First-principles data

Calculations on FePd₄ (I4/m) with r²SCAN yield a density of 11.01 g/cm³, an energy above competing phases of 26 meV/atom, a cohesive energy of 4.34 eV/atom and a states at Fermi level of 0.82 per eV per atom.
Calculations on the (100) surface of TiNiSb (F-43m) with r²SCAN yield a surface energy of 1.37 J/m².
With r²SCAN, we obtain for CdMn₂I₆ (P3̄1m) a magnetisation μ0M in r2SCAN of 0.00 T.
With HISS, we obtain for Cu₂Cr₃SbS₈ (R3̄m) a theoretical band gap by HISS of 0.47 eV and a theoretical excess of the least direct gap over the band gap by HISS of 0.00 eV.
Calculations on Li₆NBr₃ (P2₁/c) with diffusion Monte Carlo on cohesion (with LDA's fixed nodes, against r2SCAN) yield a correction by diffusion Monte Carlo to the cohesive energy of 0.07 eV per atom.
Calculations on Ba₃FeSbO₇ (I4mm) with HSE06 yield a theoretical band gap of 2.53 eV.
Calculations on LaCu₄Ga (Cmmm) with r²SCAN yield a formation energy of -0.27 eV per atom.
With r²SCAN, we obtain for ZrNbGa (P6₃/mmc) a magnetic moment of 0.00 μB per atom.
Calculations on PbFCl-type ZrOS with HSE06 yield a theoretical least direct gap of 1.66 eV.
Calculations on Nb3MoSe8 (Pm) with rev-vdW-DF2 yield a magnetic moment of 0.00 μB per atom.
With r²SCAN, we obtain for CdAlAsSe (R3m) a volume of 25.4 Å³ per atom.
In the lab, Al2O3 (phase not stated) shows a mean surface energy of 0.905 J/m² (polycrystal). With r²SCAN, we obtain for a (213̄4) slab of Al₂O₃ (R3̄) a surface energy of 1.66 J/m².